monoclinic K2OHBr (P2_1/m, no. 11) was studied in DFT (r2SCAN), where its CBM effective mass equals 0.44 m0. Within DFT (r2SCAN), B2 AuLu is found to have a wavelength at the reflectance minimum of 480 nm and a reflectance at the dip of 31 %. orthorhombic AlNbTi2 (Cmcm, no. 63) was studied in DFT (r2SCAN), where its unscreened Drude plasma energy equals 2.85 eV, its minimum principal-axis bare plasma energy ħω_p,min equals 2.53 eV, its energy of the lowest plasmon mode equals 17.43 eV, its percentage of solar radiation absorbed by an opaque slab equals 41 %, its fraction of daylight transmitted by a 10-nm-thick film equals 19 % and its width of the hyperbolic frequency range equals 0.00 eV. Pt5Ge (P-1) was studied in DFT (r2SCAN), where its ε″ (interband, 3 eV) equals 13 and its ε″ (interband, 5 eV) equals 8.2.